r2SCAN meta-GGA gives In substituting for Ge (site 1 of 2) in SnGe2Si3N8 [Pm] (1 in 4) a net magnetic moment of the simulation cell (spin only) of 0.999 Bohr magnetons and a largest local magnetic moment (spin contribution) of 0.354 Bohr magnetons.